Simulation summary

## Ti₃Co₈ZnSi₄(321) (Pm3̄m)
r²SCAN results
surface energy: 2.54 J/m²

## CuTiO2(TeO3) (P-1)
r²SCAN+rVV10 results
remark: the magnetic order is undecided
net moment: 0.12 μB per atom

## Fe₄Mo₂O₉ (P1̄)
r²SCAN+U results
remark: the magnetic order is undecided
largest atomic moment: 3.92 μB
magnetisation: 0.00 T
lead of parallel spins over the best other order: -253 meV per magnetic atom

## LiNbO3-type ZnSnO₃ (R3c)
r²SCAN results
net moment: 0.00 μB per atom

## Zn₂Ru₂O₅ (C2/m)
r²SCAN results
density: 7.09 g/cm³
energy above competing phases: 278 meV/atom
cohesive energy: 4.35 eV/atom

## GdInO2 (P3m1)
r²SCAN results
volume: 16.7 Å³ per atom

## Sn₂(PO₄)F (P2₁/c)
r²SCAN+rVV10 results
density: 4.61 g/cm³
energy above competing phases: 23 meV/atom
cohesive energy: 4.93 eV/atom

## NbCuAu₃As₃ (C2/m)
r²SCAN+rVV10 results
density: 11.72 g/cm³
energy above competing phases: 103 meV/atom
cohesive energy: 4.10 eV/atom
states at Fermi level: 0.26 per eV per atom

## ZnHfN (Pc)
r²SCAN results
energy of formation: -1.22 eV per atom

## La₂TiO₅ (C2/m)
r²SCAN results
computed band gap: 3.12 eV

## Ag₄WTe₄ (P1̄)
r²SCAN+rVV10 results
density: 8.40 g/cm³
energy above competing phases: 44 meV/atom
cohesive energy: 3.50 eV/atom
states at Fermi level: 0.09 per eV per atom

## Cu₂Mg₃ZnO₆ (C2/m)
r²SCAN results
largest atomic moment: 0.64 μB
magnetisation: 0.00 T
lead of parallel spins over the best other order: -7 meV per magnetic atom

## KCaAsO₄·8H₂O (Amm2)
r²SCAN+rVV10 results
volume: 9.3 Å³ per atom

## Sr₂ZnSiS₅ (Pbca)
r²SCAN results
energy of formation: -1.60 eV per atom

## Na2CrF4 (P21/c)
r²SCAN+U results
remark: the magnetic order is undecided
largest atomic moment: 3.09 μB
magnetisation: 0.53 T
lead of parallel spins over the best other order: 1 meV per magnetic atom

## SrCrC₂ (P6₃/mmc)
PBEsol results
bulk modulus: 132 GPa

## ZnBe₂Te₃ (I4̄m2)
r²SCAN+rVV10 results
net moment: 0.00 μB per atom

## SrCuCoF₇ (C2/c)
r²SCAN+U results
bulk modulus: 60 GPa

## Mn2O3 (Fdd2)
r²SCAN+U results
energy of formation: -1.95 eV per atom
measured: Mn2O3 (Mn2O3 type, Ia-3): formation enthalpy = -232.1 kcal/mol (298 K)

## RuIrTaSe₆ (P3̄1c)
r²SCAN+rVV10 results
energy of formation: -0.45 eV per atom

## Cs₂Au₃ (Immm)
r²SCAN results
shear modulus: 15 GPa
Young's modulus: 40 GPa

## CaYFe4Si4 (P4/mmm), bands: pbesol
PBEsol+Gutzwiller results
mass enhancement by the Gutzwiller approximation: 1.22
electronic heat capacity coefficient γ by the Gutzwiller approximation, per formula unit: 44.5 mJ/(mol K²)
root-mean-square local moment along one axis by the Gutzwiller approximation, on the most magnetic site: 1.71 μB

## Ni₃CdZn₄ (I4̄2m)
r²SCAN+rVV10 results
energy of formation: 0.23 eV per atom

## Li3BaSr2Bi3 (P63/mcm)
r²SCAN+rVV10 results
volume: 30.5 Å³ per atom